Computed values

B3LYP run on K23In(CN2)12 in P1 finished: calculated band gap = 4.29 eV
hybrid DFT (HSE06) run on CsV3O8 in P21/m finished: calculated band gap = 3.47 eV
hybrid DFT (HSE06) run on Bi6Zn2Te4Se2S5 in P3m1 finished: calculated band gap = 0.26 eV
hybrid DFT (HSE06) run on Rb2MgSe2 in Ibam finished: calculated band gap = 3.24 eV